* C_S defect in freestanding single-layer 2H-WS2 at +4% biaxial strain: rev-vdW-DF2 (remark: such values missed their lab check) (0/1-) CTL above the VBM 1.07 eV, (0/1-) CTL below the CBM -0.07 eV, defect level ε(0/-1) with respect to the vacuum level -4.66 eV
* N occupying the oxygen site in underdense a-InGaZnO4 (ρ = 5.53 g cm⁻³), O position, pre-defect bond distances (Å): 1.82 (Zn), 1.90 (Ga), 2.21 (In), 2.49 (In): DFT-HSE06 (remark: a learned potential made the glass; not checked against measurements, and a related check on crystals missed; one site in one model) (1+/1-) CTL above the VBM 0.92 eV
* o-hafnium dioxide (#29), vacant O site (Va_O), energetically preferred configuration in each charge state: DFT-r2SCAN (remark: its two charges lie on unlike sites or axes; not checked against measurements) (1+/0) CTL above the VBM 3.10 eV, pressure coefficient of the (+1/0) charge transition level with respect to the valence band edge -7 meV/GPa, linear pressure coefficient of E_CBM − ε(+1/0) 18 meV/GPa
* substitutional O on the B site next to V_N in suspended monolayer h-BN: rev-vdW-DF2 (remark: the electrons may not be bound; an unsure charge correction; such values missed their lab check) (1-/2-) CTL above the VBM 5.62 eV, defect level ε(-1/-2) with respect to the vacuum level -0.36 eV